Calculated properties

We ran CCSD(T)//ωB97X-D3(BJ) on the gas-phase dissociative ionization e⁻ + AsH2(SiH3) → AsH(SiH3) + H⁺ + 2 e⁻ (remark: not checked against measurements) and found that its thermochemical threshold at 0 K is 16.70 eV. We ran CCSD(T)//ωB97X-D3(BJ) on the reaction Si₂H₄(g) + e⁻ → SiH₂⁺(g) + SiH₂⁻(g) + e⁻ (parent molecule: disilene) (remark: not checked against measurements) and found that its thermochemical threshold at 0 K is 10.60 eV. When the gas-phase ion-pair formation e⁻ + SnH3(vinyl) → SnH2(vinyl)⁺ + H⁻ + e⁻ is calculated with ωB97M-V//ωB97X-D3(BJ) (remark: not checked against measurements), the thermochemical threshold at 0 K is 9.39 eV. When the gas-phase dissociative ionization e⁻ + GaMe2(NiPr2) → GaMe2⁺ + NiPr2 + 2 e⁻ is calculated with PBE0-D3(BJ)//ωB97X-D3(BJ) (remark: not checked against measurements), the thermochemical threshold at 0 K is 9.10 eV. We ran PBE0-D3(BJ)//ωB97X-D3(BJ) on the process CoOCl(g) + e⁻ → CoCl(g) + O⁺(g) + 2e⁻ (remark: not checked against measurements) and found that its thermochemical threshold at 0 K is 17.98 eV. We ran B2GP-PLYP-D3(BJ)//ωB97X-D3(BJ) on the gas-phase dissociative ionization e⁻ + VO(OH)2 → VO(OH)⁺ + OH + 2 e⁻ (remark: not checked against measurements) and found that its thermochemical threshold at 0 K is 12.69 eV. We ran r2SCAN-D4//ωB97X-D3(BJ) on the gas-phase ion-pair formation e⁻ + GeMe(OMe)2 → Ge(OMe)2⁺ (rearranged) + CH3⁻ + e⁻ (remark: not checked against measurements) and found that its thermochemical threshold at 0 K is 9.91 eV. When the gas-phase dissociative electron attachment e⁻ + SiH(NsBu2) → SiH⁻ + NsBu2 is calculated with r2SCAN-D4//ωB97X-D3(BJ) (remark: not checked against measurements), the thermochemical threshold at 0 K is 2.28 eV. When the process OsO₂Cl(g) + e⁻ → OsOCl(g) + O⁺(g) + 2e⁻ is calculated with r2SCAN-D4//ωB97X-D3(BJ) (remark: not checked against measurements; includes a large, rough spin-orbit shift), the thermochemical threshold at 0 K is 20.06 eV. We ran PBE0-D3(BJ)//ωB97X-D3(BJ) on the gas-phase electron-impact dissociative ionization e + SiH(NH₂)₂ → SiH(NH₂)⁺ + NH₂ + 2e (remark: not checked against measurements) and found that its thermochemical threshold at 0 K is 11.20 eV. We ran PBE0-D3(BJ)//ωB97X-D3(BJ) on the gas-phase dipolar dissociation e⁻ + MoCl(CO)₂ → MoCl(CO)⁻ + CO⁺ + e⁻ (remark: not checked against measurements; a ground state's spin is unsure) and found that its thermochemical threshold at 0 K is 13.97 eV. We ran ωB97M-V//ωB97X-D3(BJ) on the gas-phase dissociative electron attachment e⁻ + phenol → C6H5O (SMILES Oc1[c]cccc1) + H⁻ (remark: not checked against measurements) and found that its thermochemical threshold at 0 K is 4.07 eV. We ran B2GP-PLYP-D3(BJ)//ωB97X-D3(BJ) on the process IF₄(g) + e⁻ → IF₃(g) + F⁺(g) + 2e⁻ (remark: not checked against measurements) and found that its thermochemical threshold at 0 K is 19.19 eV. When the SiBrI⁺ + H + 2e⁻ channel in electron ionization of gaseous SiHBrI is calculated with PBE0-D3(BJ)//ωB97X-D3(BJ) (remark: not checked against measurements), the thermochemical threshold at 0 K is 10.94 eV. When the RuOF₂⁻ + F dissociation channel of electron attachment to an isolated RuOF₃ molecule is calculated with PBE0-D3(BJ)//ωB97X-D3(BJ) (remark: not checked against measurements), the thermochemical threshold at 0 K is 0.50 eV. We ran r2SCAN-D4//ωB97X-D3(BJ) on the dissociative attachment process e + MoOCl₃ → Cl⁻ + MoOCl₂ in the gas phase (remark: not checked against measurements) and found that its thermochemical threshold at 0 K is 0.00 eV. We ran r2SCAN-D4//ωB97X-D3(BJ) on the gas-phase dissociative ionization e⁻ + WO(NMe2) → W(NMe2) + O⁺ + 2 e⁻ (remark: not checked against measurements) and found that its thermochemical threshold at 0 K is 21.48 eV. We ran B2GP-PLYP-D3(BJ)//ωB97X-D3(BJ) on the PH(NH₂)⁺ + H + 2e⁻ channel in electron ionization of gaseous PH₂(NH₂) (remark: not checked against measurements) and found that its thermochemical threshold at 0 K is 10.44 eV. When the gas-phase dissociative ionization e⁻ + CH3CHFCH3 → iPr⁺ + F + 2 e⁻ (parent molecule: 2-fluoropropane) is calculated with ωB97M-V//ωB97X-D3(BJ), the thermochemical threshold at 0 K is 12.15 eV. When the gas-phase dissociative ionization e⁻ + GaMe2(OH2) → GaMe2 + H2O⁺ + 2 e⁻ is calculated with PBE0-D3(BJ)//ωB97X-D3(BJ) (remark: not checked against measurements), the thermochemical threshold at 0 K is 12.69 eV. When the gas-phase dissociative electron attachment e⁻ + iPrNH2 → (CH3)2CNH2⁻ + H (parent molecule: isopropylamine) is calculated with CCSD(T)//ωB97X-D3(BJ) (remark: not checked against measurements), the thermochemical threshold at 0 K is 4.04 eV. We ran r2SCAN-D4//ωB97X-D3(BJ) on the CHF₂CHCF₃⁻ + H dissociation channel of electron attachment to an isolated CF₃CH₂CHF₂ molecule (parent molecule: 1,1,1,3,3-pentafluoropropane) (remark: not checked against measurements) and found that its thermochemical threshold at 0 K is 1.93 eV. We ran PBE0-D3(BJ)//ωB97X-D3(BJ) on the gas-phase ion-pair formation e⁻ + Ga(OAc) → Ga⁺ + OAc⁻ + e⁻ (remark: not checked against measurements) and found that its thermochemical threshold at 0 K is 7.54 eV. When dissociative electron attachment to gas-phase GeH₂(NH₂)₂ producing GeH₂(NH₂)⁻ and NH₂ is calculated with r2SCAN-D4//ωB97X-D3(BJ) (remark: not checked against measurements), the thermochemical threshold at 0 K is 2.03 eV. When ion-pair production in the gas phase (e + IrH₂Cl₂ → IrH₂Cl⁺ + Cl⁻ + e) is calculated with PBE0-D3(BJ)//ωB97X-D3(BJ) (remark: not checked against measurements), the thermochemical threshold at 0 K is 9.02 eV. When the gas-phase dissociative electron attachment e⁻ + Zr(tBu)Cl3 → Zr(tBu)Cl2⁻ (rearranged) + Cl is calculated with ωB97M-V//ωB97X-D3(BJ) (remark: not checked against measurements; a ground state's spin is unsure; spin-contaminated), the thermochemical threshold at 0 K is 4.16 eV. We ran B2GP-PLYP-D3(BJ)//ωB97X-D3(BJ) on the gas-phase dissociative electron attachment e⁻ + InMe2(OSiMe3) → InMe(OSiMe3) + CH3⁻ (remark: not checked against measurements) and found that its thermochemical threshold at 0 K is 2.61 eV. We ran ωB97M-V//ωB97X-D3(BJ) on the gas-phase dissociative ionization e⁻ + ZrCl4(NCMe) → ZrCl3(NCMe)⁺ + Cl + 2 e⁻ (NCMe: acetonitrile) (remark: not checked against measurements) and found that its thermochemical threshold at 0 K is 10.56 eV. We ran ωB97M-V//ωB97X-D3(BJ) on the gas-phase dissociative electron attachment e⁻ + SnMe3(NEt2) → SnMe3⁻ + NEt2 (remark: not checked against measurements) and found that its thermochemical threshold at 0 K is 1.14 eV. We ran PBE0-D3(BJ)//ωB97X-D3(BJ) on the gas-phase dissociative electron attachment e⁻ + RhCp(CO)(OH2) → RhCp(CO)⁻ + H2O (remark: not checked against measurements) and found that its thermochemical threshold at 0 K is -0.78 eV. We ran r2SCAN-D4//ωB97X-D3(BJ) on the gas-phase dissociative electron attachment e⁻ + TeCl(NEtMe) → Te(NEtMe)⁻ + Cl (remark: not checked against measurements) and found that its thermochemical threshold at 0 K is 1.17 eV. When the gas-phase dissociative ionization e⁻ + n-C4F9 → C2F5 + C2F4⁺ + 2 e⁻ (parent molecule: nonafluorobutyl radical) is calculated with B2GP-PLYP-D3(BJ)//ωB97X-D3(BJ) (remark: not checked against measurements), the thermochemical threshold at 0 K is 11.39 eV.